Simulation summary

YNiIn (P-62m) was studied in r²SCAN, where its net magnetic moment μ equals 0.0 μB/atom.
Within r²SCAN, tetragonal TlAuRb2 (I4/mmm) (treated as non-magnetic) is found to have a computed electronic band gap of 0.0 eV.
monoclinic Nb2Ti4O13 (C2/c) was studied in r²SCAN, where its volume per atom equals 11 Å³/atom.
Within r²SCAN+rVV10, tetragonal NaB3O5 (I-42d) is found to have a formation energy of -2.6 eV/atom. Measurements on NaB3O5 (monoclinic, P21/c) find a formation enthalpy of -2299.1 kJ/mol (298 K).
trigonal LuBaNaF6 (P312) was studied in HSE06, where its computed electronic band gap equals 8.6 eV.
Within r²SCAN, tetragonal InMg2Y (P4/mmm) is found to have a volume per atom of 24 Å³/atom.
Within r²SCAN+rVV10, harmonic, β-GaO2H is found to have a min. optical phonon freq. at Γ (DFT-r2SCAN, neg. if imag.) of 157 cm⁻¹, a highest q = 0 phonon frequency from the analytic part of the r2SCAN dynamical matrix of 2597 cm⁻¹, a r2SCAN frequency of the softest cell-doubling mode (imaginary shown as negative) of 103 cm⁻¹, a frequency of the most unstable phonon mode from r2SCAN (negative, or 0 if all modes are stable) of 0 cm⁻¹, a phonon cutoff frequency from r2SCAN of 2804 cm⁻¹ and a phonon DOS centroid (r2SCAN) of 715 cm⁻¹.
Within PBEsol, Li2BeSi (P63/mmc) is found to have a net magnetic moment μ of 0.0 μB/atom.
trigonal SnCdTeO6 (P312) was studied in HSE06, where its formation energy equals -1.3 eV/atom.
Within HSE06, tetragonal CdLi2GeO4 (I-4) is found to have a computed min. direct gap of 4.14 eV.
Within r²SCAN, from the Fermi surface, hexagonal VNbB4 (P6/mmm) is found to have a direction-averaged plasma frequency of 6.52 eV.
Within r²SCAN+rVV10, tetragonal Al2PbS4 (I4) is found to have a density of 4.03 g/cm³, an E_hull (compound itself excluded from the hull) of 31 meV atom⁻¹ and a cohesive energy Ec of 4.37 eV/atom. As measured, Al2PbS4 (tetragonal) has a density of 4.17 g/cm³ (directly measured, not X-ray).
trigonal GdCaNaF6 (P3) was studied in r²SCAN (remark: the magnetic order is undecided), where its site magnetic moment (max.) equals 6.88 Bohr magnetons, its magnetization equals 0.00 T and its energy of the lowest non-ferromagnetic order relative to the ferromagnetic state equals 0.0 meV per magnetic atom.
SrLuTcH6 (P63mc) was studied in HSE06, where its computed min. direct gap equals 3.39 eV.
orthorhombic AlNaSeS (Ima2) was studied in r²SCAN+rVV10, where its net magnetic moment μ equals 0.0 μB/atom.
trigonal YLi3N2 (P-3m1) was studied in r²SCAN, averaged at 300 K, where its ⟨mh*⟩ equals 0.92 m0.